DFT results

dangling bond on oxygen bridging two aluminum atoms, with hydrogen introduced, near the interface of an amorphous Al2O3 film on a single layer of MoS2, 1.3 Å from interface 1 on the amorphous Al2O3 side by HSE06+D3(BJ) (remark: one site in one model; the defect moves or rebonds away from this site; includes a wider rearrangement of the stack; its depth differs with its charge; a lower structure may be missing; not checked against measurements) → binding energy (positive if bound) relative to interstitial H 6.5 Å into the amorphous Al2O3 (Fermi level at the VBM of monolayer MoS2) -0.13 eV